First-principles data

Se in place of Ge at the interface of NiGe(101) on Ge(111), 1.79×10¹⁴ per cm² / r2SCAN meta-GGA (remark: an idealized interface; this method failed its lab check) / n-type SBH 0.16 eV / hole barrier height 0.20 eV